Calculated properties

Crystal, Space group, Method, Result
ZrZnGa, Cmmm, DFT (PBEsol), electron-phonon resistivity at 300 K 26.1 uOhm cm
zincblende CdS, F-43m, perturbation theory (r2SCAN), high-frequency dielectric constant used as input to AMSET 5.5